hydroxylated monoclinic-phase ZrO2 (-111), bridging OH density 4.5 per nm², ordered monolayer of the silanetriol C12H28O3Si (O-H* + R-Si(OH)3 → O-Si(OH)2R* + H2O, R = dodecyl), 2.25 molecules/nm², 1 per cell by rev-vdW-DF2 (remark: the silanes aren't cross-linked; protons moved, so the layer isn't quite the equation's product; includes a rearrangement of the surface) → number of gauche bonds in the tails 0 per cell, mean number of bonds to the surface 2 per molecule, bond length from the molecule's Si to the surface's O 1.64 Å, bond length from the molecule's O to the surface's Zr 2.21 Å
bare MgO(100), ordered monolayer of the sulfonic acid C10H5F17O3S (R-SO3H → RSO3* + H*, R = 1H,1H,2H,2H-perfluorodecyl, H* on a surface anion), 3.25 molecules per nm², 2 per cell by rev-vdW-DF2 → number of gauche bonds in the tails 0 per cell, mean number of bonds to the surface 3 per molecule, mean bond length from the molecule's O to the surface's Mg 2.25 Å
unmodified platinum (111), ordered monolayer of the phosphonic acid C18H39O3P (R-PO(OH)2 → RPO3H* + ½ H2, R = octadecyl), 3.75 molecules/nm², 1 per cell by rev-vdW-DF2 → number of gauche bonds in the tails 0 per cell, mean number of bonds to the surface 2 per molecule, mean bond length from the molecule's O to the surface's Pt 2.17 Å
unmodified rhodium (111), ordered monolayer of the phosphonic acid C4H11O3P (R-PO(OH)2 → RPO3H* + ½ H2, R = butyl), 4.02 molecules/nm², 1 per cell by rev-vdW-DF2 → number of gauche bonds in the tails 0 per cell, mean number of bonds to the surface 2 per molecule, mean bond length from the molecule's O to the surface's Rh 2.13 Å